Calculated properties

When a free-standing 2D crystal of Cd1 Cl4 Mg1 (C2/m, monoclinic) (1-layer slab) is calculated with PBE0, the ionization potential is 9.27 eV. We ran DFT (LDA) on a free-standing 2D crystal of Mo1 Se1 Te1 (R3m, rhombohedral) (1-layer slab) (remark: doubtful) and found that its ionization potential is 5.02 eV. We ran DFT-PBEsol on the (11-20) surface of wurtzite GaAs (P63mc) (4.0 Å film) and found that its ionization potential is 5.53 eV. When GaAs (F-43m) is measured, the ionisation energy is 5.4 eV. We ran DFT-HSE06 on a neutral vacancy on the S sublattice (site 1 of 2) in a sheet of Ga4 S2 Se1 Te1 (supercell size: 32 atoms) (remark: doubtful) and found that its ionization potential is 5.89 eV. We ran PBEsol+D3(BJ) on a free-standing 2D crystal of Al2 S1 Se1 (P3m1, trigonal) (thickness of 4 layers) (remark: doubtful) and found that its ionization potential is 5.55 eV. When the (10-10) surface of Mg3Cd3S3Te2Se (P31m) (6.5 Å film) is calculated with DFT-PBE, the ionization potential is 5.93 eV. When the (001) surface of galena (PbS) (Fm-3m) (14.8 Å film) is calculated with DFT-PBE, the ionization potential is 4.17 eV. Measurements on PbS (Fm-3m) find an ionisation energy of 5 eV (photoemission threshold). When a free-standing 2D crystal of Ga1 In1 Se2 (R3m, rhombohedral) (thickness of 2 layers) is calculated with PBEsol+D3(BJ) (remark: doubtful), the ionization potential is 5.28 eV. We ran DFT-PBEsol on a (10-11)-oriented surface of Al1 Ga1 O3 (R-3, rhombohedral) (t_film = 4.0 Å) and found that its ionization potential is 6.22 eV. When a (010)-oriented surface of Ag1 Cl3 Li2 (Immm, orthorhombic) (t_film = 13.1 Å) is calculated with DFT-HSE06, the ionization potential is 6.65 eV. We ran DFT (LDA) on a (110)-oriented surface of magnesium oxide (MgO) (Fm-3m, cubic) (t_film = 17.9 Å) and found that its ionization potential is 4.60 eV. Experimentally, MgO (Fm-3m) has an ionisation energy of 9.1 eV (UPS). When a free-standing 2D crystal of Ge3 Pb2 Se6 Sn1 is calculated with DFT-PBE (remark: doubtful), the ionization potential is 5.21 eV. We ran DFT-PBEsol on a (001)-oriented surface of magnesium tantalate (MgTa2O6) (P42/mnm, tetragonal) (t_film = 9.2 Å) and found that its ionization potential is 7.56 eV. When a (110)-oriented surface of rock-salt strontium selenide (Fm-3m, cubic) (t_film = 8.8 Å) is calculated with PBE0@PBE, the ionization potential is 5.21 eV. We ran PBE+D3(BJ) on a free-standing 2D crystal of Hf1 Pt1 S4 (C2/m, monoclinic) (1-layer slab) and found that its ionization potential is 6.01 eV. We ran PBE0@PBE on a sheet of epsilon-InSe (P-6m2) (3 layers) and found that its ionization potential is 6.11 eV. We ran HSEsol on a (11-20) film of LiGaTe2 (about 11 Å thick (on the ordered crystal's own axes), with Se for the outermost Te) and found that its ionization potential is 5.77 eV. When the (100) surface of β-Ga2O3 (C2/m) (17.9 Å film) is calculated with DFT-PBEsol, the ionization potential is 7.07 eV. When a (110) film of TlI (about 15 Å thick) is calculated with DFT (LDA), the ionization potential is 5.51 eV. We ran DFT (LDA) on a sheet of HfSSe (P3m1) (3 layers) (remark: doubtful) and found that its ionization potential is 5.70 eV. We ran DFT-PBEsol on the (11-20) surface of CuInO2 (R3m) (6.9 Å film) and found that its ionization potential is 4.66 eV. We ran DFT-PBE on the (11-20) surface of MgHgSeTe (R3m) (4.4 Å film) and found that its ionization potential is 5.59 eV. When a (001)-oriented surface of strontianite (strontium carbonate) (Pnma, orthorhombic) (t_film = 4.2 Å) is calculated with DFT-PBEsol, the ionization potential is 5.02 eV. When a (010)-oriented surface of In2 N5 Sc2 Y1 (Imm2, orthorhombic) (t_film = 4.6 Å) is calculated with DFT (LDA), the ionization potential is 4.22 eV. We ran rSCAN on a free-standing 2D crystal of Mo3 S2 Se1 Te3 (remark: doubtful) and found that its ionization potential is 4.74 eV. When a (100)-oriented surface of Cr1 O4 Ti1 (Pmn21, orthorhombic) (t_film = 8.7 Å) is calculated with WC, the ionization potential is 5.23 eV. We ran DFT-r2SCAN on the (010) surface of Na2PbO2 (P212121) (10.1 Å film) and found that its ionization potential is 4.13 eV. When a (001)-oriented surface of B1 strontium oxide (t_film = 12.8 Å) is calculated with HSE06@PBE, the ionization potential is 4.85 eV. When a (11-20)-oriented surface of Mg1 O2 Zn1 (P3m1, trigonal) (t_film = 4.9 Å) is calculated with HSE06@PBE, the ionization potential is 7.15 eV. We ran DFT (LDA) on a free-standing 2D crystal of Cl1 I1 Ni1 O8 (R3, rhombohedral) (thickness of 2 layers) (remark: doubtful) and found that its ionization potential is 7.92 eV. When a (010)-oriented surface of Hg1 S4 Zn3 (Cm, monoclinic) (t_film = 7.7 Å) is calculated with DFT-PBEsol, the ionization potential is 6.05 eV. We ran DFT-PBEsol on a (010)-oriented surface of Al2 Ga1 In1 P4 (Cm, monoclinic) (t_film = 7.9 Å) and found that its ionization potential is 5.56 eV.